Task: estimate the hybrid DFT (HSE06) result for a missing Si atom near the SiO$_2$/4H-SiC(1-100) interface (on the 4H-SiC side, 5.5 Å from interface 1, site with 4 C nearest neighbors) (remark: one site in one model; this method missed its lab check).
Answer: ε(-1/-2) − E$_{VBM}$, 4H-SiC 2.51 eV, -1/-2 transition level below the CBM of 4H-SiC 0.63 eV, defect level (-1/-2) above E$_V$ of a-SiO$_2$ 4.67 eV, CTL (-1/-2) depth below the a-SiO$_2$ CBM 2.81 eV, ε(-2/-3) − E$_{VBM}$, 4H-SiC 2.92 eV and -2/-3 transition level below the CBM of 4H-SiC 0.21 eV

Q: What does hybrid DFT (HSE06) give for an interstitial C defect in the near-interface region of an Al$_2$O$_3$/4H-SiC(0001) stack (1.1 Å from the Si-face 4H-SiC (0001) interface (interface 1) into the amorphous Al$_2$O$_3$, (1 Al + 2 O) bonded at q = +2, (3 Al + 1 O) bonded at q = -2) (remark: one site in one model; includes a wider rearrangement of the stack; the defect moves or rebonds away from this site; not converged with the cell's size; its depth differs with its charge; this method missed its lab check)?
A: The ε(0/-2) − E$_{VBM}$, 4H-SiC is 2.22 eV, the 0/-2 transition level below the CBM of 4H-SiC is 0.92 eV, the defect level (0/-2) above E$_V$ of a-Al$_2$O$_3$ is 3.93 eV and the CTL (0/-2) depth below the a-Al$_2$O$_3$ CBM is 1.51 eV.